Computed values

With r2SCAN+U, we obtain for strontium nickel plutonium oxide (SrNiPuO6) (C2/c) a ΔHf of -2.15 eV atom⁻¹.

With r²SCAN, we obtain for intermetallic Y2RhAl3 (P6_3/mmc) a ΔHf of -0.78 eV atom⁻¹.